Computed values

formula, space group, theory, result
indium zirconium chloride In₂ZrCl₆, Fm3̄m, r²SCAN+rVV10, total magnetic moment per atom 0.00 Bohr magnetons per atom
SrSi₆ON₈, Imm2, r²SCAN, ΔEf -1.51 eV per atom
Li-Y-Ir compound LiY₂Ir₃, P6₃/mmc, r²SCAN, total magnetic moment per atom 0.00 Bohr magnetons per atom
LiSr2AgN2, P42/mnm, r²SCAN, crystal density 4.72 g/cc; formation energy ΔEcp relative to the most competing phases 17 meV atom⁻¹; cohesive energy (E_coh) 3.46 eV per atom